r²SCAN with the RPA's correction run on Mg3HgS4 (space group P-43m), neutral Hg vacancy finished: V_Hg formation energy (RPA-corrected) = 3.96 eV